{"formula": "single Cu adatom on bare rutile TiO2(110)", "xc": "rev-vdW-DF2", "remark": "the same calculation in r2SCAN+rVV10 missed its lab check on metal adatoms; depends on the slab's thickness", "adsorption energy relative to the free atom (negative = bound) [eV]": -1.829}
{"formula": "a single Mo adatom on Cu(111) with Al in a quarter of its top layer", "xc": "RPBE", "remark": "the same calculation in r2SCAN+rVV10 missed its lab check on metal adatoms; the added element's arrangement is assumed", "adsorption energy relative to the free atom (negative = bound) [eV]": -2.121}
{"formula": "single Ru adatom on Ru(0001) with 1/4 ML of adsorbed C", "xc": "r2SCAN+rVV10", "remark": "this method missed its lab check on metal adatoms; the adatom is metastable, as it's lower once it enters or rearranges the surface; the added element's arrangement is assumed", "adsorption energy relative to the free atom (negative = bound) [eV]": -5.599}
{"formula": "single platinum atom on the (110) face of tantalum", "xc": "RPBE", "remark": "the same calculation in r2SCAN+rVV10 missed its lab check on metal adatoms", "adsorption energy relative to the free atom (negative = bound) [eV]": -6.546}
{"formula": "Cu/m-HfO2(-111) (single adatom, clean surface)", "xc": "rev-vdW-DF2", "remark": "the same calculation in r2SCAN+rVV10 missed its lab check on metal adatoms", "adsorption energy relative to the free atom (negative = bound) [eV]": -1.267}
{"formula": "single chromium adatom on a bare TiN(100) surface", "xc": "r2SCAN+rVV10", "remark": "this method missed its lab check on metal adatoms; the program warned about an electronic state", "adsorption energy relative to the free atom (negative = bound) [eV]": -1.271}
{"formula": "a single Cu adatom on Al(110)", "xc": "PBEsol", "remark": "the same calculation in r2SCAN+rVV10 missed its lab check on metal adatoms; the adatom is metastable, as it's lower once it enters or rearranges the surface", "adsorption energy relative to the free atom (negative = bound) [eV]": -4.066}
{"formula": "one copper adatom on a 1×1 commensurate iridium overlayer two atomic layers thick on Rh(111)", "xc": "RPBE", "remark": "the same calculation in r2SCAN+rVV10 missed its lab check on metal adatoms; the added element's arrangement is assumed", "adsorption energy relative to the free atom (negative = bound) [eV]": -2.824}
{"formula": "a single Cu adatom on one layer of pseudomorphic Ag on Pt(111)", "xc": "PBEsol", "remark": "the same calculation in r2SCAN+rVV10 missed its lab check on metal adatoms; the added element's arrangement is assumed", "adsorption energy relative to the free atom (negative = bound) [eV]": -2.901}
{"formula": "a single W adatom on bare α-Al2O3(0001)", "xc": "rev-vdW-DF2", "remark": "the same calculation in r2SCAN+rVV10 missed its lab check on metal adatoms", "adsorption energy relative to the free atom (negative = bound) [eV]": -2.529}
{"formula": "single ruthenium adatom on a bare RuAl(110) surface", "xc": "r2SCAN+rVV10", "remark": "this method missed its lab check on metal adatoms; functionals disagree on its spin; the slab's magnetism may be an artefact", "adsorption energy relative to the free atom (negative = bound) [eV]": -5.092}
{"formula": "a single Ir adatom on Ir(111) with Pd in a quarter of its top layer", "xc": "r2SCAN+rVV10", "remark": "this method missed its lab check on metal adatoms; the added element's arrangement is assumed", "adsorption energy relative to the free atom (negative = bound) [eV]": -5.847}
{"formula": "isolated Mo(ads) on biaxially strained Co(0001) (ε = −1.5%, compressive)", "xc": "RPBE", "remark": "the same calculation in r2SCAN+rVV10 missed its lab check on metal adatoms", "adsorption energy relative to the free atom (negative = bound) [eV]": -3.369}
{"formula": "Ni on 1L 1T-HfS2 (one adsorbed atom)", "xc": "rev-vdW-DF2", "remark": "the same calculation in r2SCAN+rVV10 missed its lab check on metal adatoms; the program warned about an electronic state", "adsorption energy relative to the free atom (negative = bound) [eV]": -4.443}
{"formula": "single Cu adatom on Mo(110) with 0.25 ML Ti substituted into the top layer", "xc": "RPBE", "remark": "the same calculation in r2SCAN+rVV10 missed its lab check on metal adatoms; the added element's arrangement is assumed", "adsorption energy relative to the free atom (negative = bound) [eV]": -3.024}
{"formula": "a single Ir adatom on bare Ge(100), with buckled dimers (p(2×2))", "xc": "rev-vdW-DF2", "remark": "the same calculation in r2SCAN+rVV10 missed its lab check on metal adatoms; the adatom is metastable, as it's lower once it enters or rearranges the surface", "adsorption energy relative to the free atom (negative = bound) [eV]": -6.073}
{"formula": "a single Mo adatom on W(110) under 1.5% of biaxial compression", "xc": "RPBE", "remark": "the same calculation in r2SCAN+rVV10 missed its lab check on metal adatoms", "adsorption energy relative to the free atom (negative = bound) [eV]": -5.049}
{"formula": "single Co adatom on F-terminated Si(111) (one F per surface Si atom)", "xc": "PBEsol", "remark": "the same calculation in r2SCAN+rVV10 missed its lab check on metal adatoms; the adatom is metastable, as it's lower once it enters or rearranges the surface; it lies within the top layers, so is no ordinary adatom; an idealized termination", "adsorption energy relative to the free atom (negative = bound) [eV]": -4.791}
{"formula": "Cu on 1L 1T-SnS2 (one adsorbed atom)", "xc": "HSE06+D3(BJ)//r2SCAN+rVV10", "remark": "the same calculation in r2SCAN+rVV10 missed its lab check on metal adatoms", "adsorption energy relative to the free atom (negative = bound) [eV]": -2.664}
{"formula": "a single Sn adatom on bare θ-TaN(0001), ending in Ta", "xc": "RPBE", "remark": "the same calculation in r2SCAN+rVV10 missed its lab check on metal adatoms", "adsorption energy relative to the free atom (negative = bound) [eV]": -3.969}
{"formula": "isolated palladium atom adsorbed on the graphene basal plane", "xc": "r2SCAN+rVV10", "remark": "this method missed its lab check on metal adatoms", "adsorption energy relative to the free atom (negative = bound) [eV]": -1.513}
{"formula": "a single Si adatom on bare AlN(10-10)", "xc": "PBEsol", "remark": "not checked against measurements", "adsorption energy relative to the free atom (negative = bound) [eV]": -3.710}
{"formula": "a single F adatom on monolayer WSe2", "xc": "r2SCAN+rVV10", "remark": "not checked against measurements", "adsorption energy relative to the free atom (negative = bound) [eV]": -1.522}
{"formula": "single ruthenium adatom on a bare GaN(10-10) surface", "xc": "PBEsol", "remark": "the same calculation in r2SCAN+rVV10 missed its lab check on metal adatoms", "adsorption energy relative to the free atom (negative = bound) [eV]": -3.660}
{"formula": "single ruthenium atom on the (111) face of nickel", "xc": "RPBE", "remark": "the same calculation in r2SCAN+rVV10 missed its lab check on metal adatoms", "adsorption energy relative to the free atom (negative = bound) [eV]": -3.971}